Simulation summary

Calculations on PdS2Cl6 in P-1 with r2SCAN+rVV10 yield a closest S–Cl contact distance of 2.02 Å, a closest Pd–S contact distance of 2.29 Å and a closest Pd–Cl contact distance of 2.32 Å.